{"formula": "clean ZrN(100)", "case": "etch step *NH2 + *NH → *N + NH3(g) (NH3 forming from NH2 and a neighbouring NH; once the site has reacted with 3 HCl), periodic surface cell, 1.36 nm² in area", "xc": "r2SCAN+rVV10", "remark": "its electronic state is in doubt; the saddle covers only a later part of the step", "N-H distance at the transition state (a bond that the reaction forms) [Å]": 1.41, "N-H distance at the transition state (a bond that the reaction breaks) [Å]": 1.23, "N-Zr distance at the transition state (a bond that the reaction breaks, shorter of two) [Å]": 2.27, "N-Zr distance at the transition state (a bond that the reaction breaks, longer of two) [Å]": 3.97, "lower bound on the transition state's imaginary frequency [cm-1]": 1148}